Simulation summary

crystal  space group  system  functional  long-time d-shell moment in the paramagnet (maximum over sites) [μB]  largest instantaneous d-electron local moment [μB]  quasiparticle mass renormalization
Hf6FeNi  Fmmm  -  PBEsol+DMFT  0.358  1.708  1.146
NiPt2  No. 141  (001) facet, 5.7 Å thin film  PBEsol+DMFT  0.600  1.083  1.612